Computed values

formula, symmetry, method, remark, energy relative to the composition-weighted average of CrGaSe3 and CrGaS3 in their Cmc21 forms [meV/atom]
Cr2Ga2SeS5, Cm, optB88-vdW, doubtful: it includes the strain energy of another functional's geometry, 6.155